In$_5$NP$_2$As$_2$ (Cm, #8), $\mathrm{In_{i}}$ (q = 0), 30-atom simulation cell, with respect to the elemental phases / SOGGA11 (remark: doubtful: it includes the strain energy of another functional's geometry) / E$_f$ 1.91 eV
Mg$_5$Sc$_4$ (I4/mmm, #139), $\mathrm{v_{Mg}}$ (q = 0) (next to 8 Mg and 4 Sc), 27-atom host supercell, Sc-rich regime / PET-OMat-S (machine-learned potential) / E$_f$ 1.00 eV
CaSb3 (C2/m), neutral Ca-on-Sb antisite (3-fold site), 32-atom cell, Sb-rich / r2SCAN / E$_f$ 1.04 eV
Zr$_7$In (Fm-3m, #225), $\mathrm{H_{i}}$ (q = 0), 32-atom host supercell, In-rich regime / HSE06 (remark: doubtful: it includes the strain energy of another functional's geometry) / E$_f$ -0.89 eV